Computed values

ZnAlSbTe in R3m, no. 160; ensemble Monte Carlo (on r2SCAN's valleys corrected by HSE06); drop in electron drift velocity from its peak to its value at twice the peak field: 8 %; electron peak velocity v$_{peak}$: 0.65 10⁷ cm/s; applied field needed to bring electrons to 90% of their highest drift velocity: 6.8 kV/cm; Monte Carlo electron mobility along the field: 1300 cm²/(V s); mean electron energy ⟨E⟩ (F = 100 kV/cm): 0.293 eV; average electron transit velocity for the first 50 nm traveled in a 100 kV/cm field: 1.17 10⁷ cm/s
CuAu-ordered Ga$_{2}$SbAs in P$\bar{4}$m2, no. 115; ensemble Monte Carlo (on r2SCAN's valleys corrected by HSE06); drop in electron drift velocity from its peak to its value at twice the peak field: 4 %; electron peak velocity v$_{peak}$: 1.35 10⁷ cm/s; applied field needed to bring electrons to 90% of their highest drift velocity: 1.0 kV/cm; Monte Carlo electron mobility along the field: 18000 cm²/(V s); average electron transit velocity for the first 50 nm traveled in a 100 kV/cm field: 4.85 10⁷ cm/s
Ga$_{8}$As$_{7}$P in F$\bar{4}$3m, no. 216; ensemble Monte Carlo (on r2SCAN's valleys corrected by HSE06); drop in electron drift velocity from its peak to its value at twice the peak field: 27 %; electron peak velocity v$_{peak}$: 1.87 10⁷ cm/s; applied field needed to bring electrons to 90% of their highest drift velocity: 3.1 kV/cm; Monte Carlo electron mobility along the field: 8300 cm²/(V s); electric field at peak electron drift velocity: 4.3 kV/cm; mean electron energy ⟨E⟩ (F = 100 kV/cm): 0.687 eV
stannite Cu$_{2}$CdSiTe$_{4}$; ensemble Monte Carlo (on r2SCAN's valleys corrected by HSE06); drop in electron drift velocity from its peak to its value at twice the peak field: 19 %; electron peak velocity v$_{peak}$: 0.81 10⁷ cm/s; applied field needed to bring electrons to 90% of their highest drift velocity: 11 kV/cm; Monte Carlo electron mobility along the field: 1000 cm²/(V s); mean electron energy ⟨E⟩ (F = 20 kV/cm): 0.164 eV; average electron transit velocity for the first 50 nm traveled in a 20 kV/cm field: 0.99 10⁷ cm/s
inverse spinel Mg$_{2}$SnO$_{4}$ in Imma, no. 74; ensemble Monte Carlo (on r2SCAN's valleys corrected by HSE06); drop in electron drift velocity from its peak to its value at twice the peak field: 26 %; electron peak velocity v$_{peak}$: 2.47 10⁷ cm/s; applied field needed to bring electrons to 90% of their highest drift velocity: 440 kV/cm; Monte Carlo electron mobility along the field: 280 cm²/(V s); electric field at peak electron drift velocity: 600 kV/cm; mean electron energy ⟨E⟩ (F = 300 kV/cm): 0.100 eV
SiS$_{2}$ in P2$_{1}$/c, no. 14; ensemble Monte Carlo (on r2SCAN's valleys corrected by HSE06); drop in electron drift velocity from its peak to its value at twice the peak field: 12 %; electron peak velocity v$_{peak}$: 1.00 10⁷ cm/s; applied field needed to bring electrons to 90% of their highest drift velocity: 110 kV/cm; Monte Carlo electron mobility along the field: 170 cm²/(V s); mean electron energy ⟨E⟩ (F = 100 kV/cm): 0.068 eV; average electron transit velocity for the first 50 nm traveled in a 100 kV/cm field: 0.833 10⁷ cm/s
defect chalcopyrite CdAl$_{2}$Te$_{4}$; ensemble Monte Carlo (on r2SCAN's valleys corrected by HSE06); drop in electron drift velocity from its peak to its value at twice the peak field: 18 %; electron peak velocity v$_{peak}$: 0.93 10⁷ cm/s; applied field needed to bring electrons to 90% of their highest drift velocity: 37 kV/cm; Monte Carlo electron mobility along the field: 350 cm²/(V s); mean electron energy ⟨E⟩ (F = 100 kV/cm): 0.229 eV; average electron transit velocity for the first 50 nm traveled in a 100 kV/cm field: 1.13 10⁷ cm/s
BiSiTe$_{3}$ in P$\bar{3}$1m, no. 162; ensemble Monte Carlo (on r2SCAN's valleys corrected by HSE06); drop in electron drift velocity from its peak to its value at twice the peak field: 21 %; electron peak velocity v$_{peak}$: 0.978 10⁷ cm/s; applied field needed to bring electrons to 90% of their highest drift velocity: 9.6 kV/cm; Monte Carlo electron mobility along the field: 1200 cm²/(V s); electric field at peak electron drift velocity: 15 kV/cm